Computed values

Task: estimate the MS2 result for C<sub>12</sub>H<sub>10</sub>Br<sub>2</sub>CdN<sub>2</sub>O<sub>4</sub> (P-1).
Answer: calculated smallest direct gap 2.559 eV

Task: estimate the DFT (LDA) result for Ca2PbO3 (P-3m1).
Answer: hole mass (harmonic mean over directions) 0.646 m_e, shear modulus (Hill average) 71.75 GPa, Young's modulus (Hill average) 180.1 GPa, elastic constant C11 212.4 GPa and elastic constant C12 69.42 GPa

Q: What does DFT (LDA) give for Ti<sub>6</sub>AlGaN<sub>2</sub> (Amm2)?
A: The calculated band gap is 0.00 eV.

Q: What does MACE-MPA-0 (machine-learned potential) give for Nb<sub>5</sub>Ru (P4/mmm) ((001)-plane biaxial strain: -1%)?
A: The volume is 17.2 Å³ per atom.

Task: estimate the MACE-MPA-0 (machine-learned potential) result for PtBi<sub>2</sub>SnO<sub>6</sub> (R3).
Answer: formation energy -1.11 eV per atom

Q: What does OFR2 give for Sc4IrAg2Zn (R-3m) (at 12 GPa)?
A: The density of states within about 0.2 eV of the Fermi level is 0.641 states/eV per atom.

Q: What does DFT-PBEsol give for Mg<sub>2</sub>LuTaO<sub>6</sub> (R3)?
A: The elastic constant C33 is 240.7 GPa, the elastic constant C44 is 84.34 GPa, the Poisson's ratio (Hill average) is 0.275, the longitudinal speed of sound in a polycrystal is 6.040 km/s, the transverse speed of sound in a polycrystal is 3.366 km/s and the elastic Debye temperature is 495.6 K.

Q: What does AK13 give for S (P2<sub>1</sub>/c) (at p = 2 GPa)?
A: The calculated smallest direct gap is 2.827 eV.

Task: estimate the r2SCAN+rVV10 result for Mn<sub>6</sub>SiC<sub>2</sub>F<sub>6</sub> (P-31m).
Answer: density of states within about 0.4 eV of the Fermi level 0.170 states/eV per atom, spin polarisation near the Fermi level 69.74 % and largest spin moment on one atom 4.027 μB

Q: What does HSE06+D3 give for GeH<sub>3</sub>Cl (Cmc2<sub>1</sub>) ((001)-plane biaxial strain: +2%)?
A: The volume is 17.5 Å³ per atom.

Q: What does DFT-HSE06 give for SnPtS4 (P-4m2) (+2% uniaxial strain along [001])?
A: The calculated smallest direct gap is 2.486 eV, the energy relative to the unstrained cell is 1.973 meV/atom and the uniaxial stress, positive in tension is 1.264 GPa.

Q: What does DFT-r2SCAN give for C<sub>18</sub>H<sub>16</sub>N<sub>2</sub>O<sub>4</sub> (P-1) ((100)-plane biaxial strain: -1%) (remark: doubtful)?
A: The mean electron effective mass is 3.32 electron masses.